First-principles data

| formula | symmetry | system | theory | remark | result | measured |
|---|---|---|---|---|---|---|
| InScB2N4 | No. 121 | - | r2SCAN | doubtful | reciprocal of the direction-averaged inverse hole effective mass 1.722 mₑ | - |
| LiTiRhSi | No. 216 | - | PET-OMAD-S (machine-learned potential) | - | arithmetic mean of the Voigt and Reuss shear moduli 72.47 GPa; VRH Young's modulus 187.8 GPa; c11 203.8 GPa; c12 127.9 GPa; c44 111.5 GPa; νH 0.296 | - |
| Cs2CaI2Cl2 | No. 139 | - | PBEsol | - | reciprocal of the direction-averaged inverse hole effective mass 1.202 mₑ; largest normal-mode wavenumber at the simulation cell's Brillouin-zone center 255.5 cm⁻¹ | - |
| Ca3SeTe2 | No. 164 | - | MACE-MPA-0 (machine-learned potential) | - | cell volume per atom 30.6 Å³ per atom | - |
| Mg2Hg2SSe3 | No. 156 | - | vdW-DF-cx | - | cell volume per atom 27.4 Å³ per atom | - |
| alpha-B | No. 166 | at 2.5 GPa | r2SCAN | - | computed Eg (direct) 1.970 eV | B (amorphous): smallest direct gap 2.08 eV (298 K, onset of direct absorption, tentative assignment, 0.37 um film, optical absorption) |
| Mn3Si | No. 221 | - | PBEsol | - | E_f -0.25 eV per atom | Mn3Si (Fm-3m): formation enthalpy -137 kJ/mol (298 K) |
| Mg2Y2LuIn | P-3m1 | +1.5% biaxial strain in the (0001) plane | PET-OMAD-S (machine-learned potential) | without LO-TO splitting | highest Γ-point phonon frequency 233 cm⁻¹ | - |